Simulation summary

[r2SCAN + spin-orbit coupling] BeCd3Te4 (space group #215): thermoelectric power of the undoped crystal at 900 K with density-of-states scattering = -822 μV K⁻¹